DFT results

At the DFT-r2SCAN level, V$_{12}$Co in R$\bar{3}$m shows a magnetic polarization J of 0.032 T and a spin polarization ratio at the Fermi level of 35 %. At the DFT-r2SCAN level, Ce$_3$(BO$_3$)S$_3$ in P$\bar{1}$ shows a magnetic polarization J of 0.19 T. At the DFT-r2SCAN level, Y$_5$Mg$_4$Zr in P4/mmm shows a magnetic polarization J of 0.031 T and a spin polarization ratio at the Fermi level of 10 %. At the DFT-r2SCAN level, Cs3K2YF9 in P-3m1 shows a magnetic polarization J of 0.035 T and a spin polarization ratio at the Fermi level of -100 %.